Computed values

Formula	Space group	System	Theory	Remark	Result
KRuTeO6	P312	-	GGA-PBEsol	not the ground state	DOS near E_F (about ±0.2 eV) 0.359 states/eV per atom; electron spin polarization in an energy window around E_F 62.53 %; shear modulus (VRH average) 24.93 GPa; VRH Young's modulus 64.78 GPa; C11 164.1 GPa; C12 87.00 GPa
tetragonal MnCu4S5	I-4	(100)-oriented surface, 8.1 Å film	BEEF-vdW	doubtful: it includes the strain energy of another functional's geometry	surface energy γ 0.6 J/m2
tetragonal ZrPd5As	P4/mmm	neutral Zr interstitial, 28-atom cell	GGA-PBEsol	-	DOS near E_F (about ±0.4 eV) 0.521 states/eV per atom
hexagonal LaPd3Ni2	P6/mmm	-	r2SCAN meta-GGA	-	DOS near E_F (about ±0.4 eV) 0.986 states/eV per atom